Computed values

r²SCAN run on Ni2ZrGe (Cmcm) finished: ħω_p (intraband, unscreened) = 3.82 eV, lowest principal unscreened plasma frequency = 2.69 eV, energy of the lowest-lying plasmon = 17.61 eV, localized surface plasmon resonance quality factor −ε_1/ε_2 at 633 nm = 0.05, fraction of incident sunlight absorbed by an opaque specimen = 43 %, visible transmittance T_vis at a film thickness of 10 nm = 22 %
r²SCAN run on orthorhombic TiZnZr4 (Cmmm) finished: ħω_p (intraband, unscreened) = 3.24 eV, lowest principal unscreened plasma frequency = 3.18 eV, energy of the lowest-lying plasmon = 15.81 eV, localized surface plasmon resonance quality factor −ε_1/ε_2 at 633 nm = 0.10, fraction of incident sunlight absorbed by an opaque specimen = 39 %, visible transmittance T_vis at a film thickness of 10 nm = 18 %